InB4N2P3 (space group R3m, rhombohedral) by GFN1-xTB (tight binding) => volume 11.8 Å³/atom
CsRbPtCl4Br2 (space group I-4m2, tetragonal) by r2SCAN => volume 30.8 Å³/atom
Pb3Zn2Se2Te3 (space group R3m, rhombohedral) by PBEsol => volume 26.9 Å³/atom
CsHg2InTe4 (space group I222) by PET-OMat-S (machine-learned potential) => volume 44.2 Å³/atom